Ga at the Σ3 (112)[1-10] symmetric tilt grain boundary in fcc Al, substituting on the most compressed Al site, one solute atom per 0.78 nm²; DFT (r2SCAN) (remark: this method missed its lab check); solute binding energy relative to a substitutional site in bulk Al, negative if bound -0.10 eV